According to PBEsol, Mn2CoRhZn4 in P4/mmm, no. 123 (1/1 SL) has a bulk elastic modulus of 147 GPa. At the r²SCAN level, CsAg2IBrCl in Amm2 (1 + 1 superlattice) shows a volume per atom of 36 Å³ per atom. According to mTASK, WMoP2Br2 in P3m1 (remark: doubtful: the gap is so narrow that the bands may be inverted) has a harmonic mean of the directional hole effective masses of 1.853 m₀. At the SevenNet-0 (machine-learned potential) level, Ti2ZnCdMg4 in P4/mmm, no. 123 (2/2 SL) shows a volume per atom of 19 Å³ per atom. At the r²SCAN level, LiNbO3-type MgTiO3 shows a harmonic mean of the directional hole effective masses of 1.927 m₀. According to HSE06, AgHfZrPd in P4mm (remark: doubtful: it includes the strain energy of another functional's geometry) has an E_form of -0.5 eV/atom. At the HSE06 level, TiNbC in P-3m1, no. 164 (4/4 SL) shows a density of states within about 0.4 eV of the Fermi energy of 0.472 states/eV per atom. At the SevenNet-l3i5 (machine-learned potential) level, NbVC2 in P4/mmm, no. 123 (1/1 SL) shows a volume per atom of 10 Å³ per atom. According to MS-PBEl, TiCo2CuAl2 in Amm2, no. 38 has a density of states within about 0.4 eV of the Fermi energy of 0.536 states/eV per atom. According to optB86b-vdW, Nb5V5Cr2 in Pmmm, no. 47 (1/1 SL) has a density of states within about 0.4 eV of the Fermi energy of 1.313 states/eV per atom. According to HSE06, MgAsP in C222 (2 + 2 superlattice) has an E_form of -0.4 eV/atom. According to BEEF-vdW, Cu3Ag3Sn2 in P21/m, no. 11 (2/2 SL) (remark: doubtful: it includes the strain energy of another functional's geometry) has an E_form of 0.1 eV/atom. At the PET-MAD-S 1.6 (machine-learned potential) level, Os4Al in I4/m shows a volume per atom of 14 Å³ per atom. At the r²SCAN-L level, Nb2Ti2MoWCo2 in P4mm (1 + 1 superlattice) (remark: doubtful: it includes the strain energy of another functional's geometry) shows an E_form of -0.1 eV/atom. At the PBEsol level, BaSrNi2Sn2 in Cm (1 + 1 superlattice) shows a volume per atom of 25 Å³ per atom. According to MACE-MPA-0 (machine-learned potential), TiNbCu4Al2 in P4/mmm, no. 123 (1/1 SL) has an elastic constant C44 of 99.02 GPa, a VRH Poisson's ratio of 0.318, a polycrystalline longitudinal elastic wave velocity vl of 5.627 km/s, a vt (polycrystal) of 2.906 km/s and a θD from elastic constants of 404.1 K.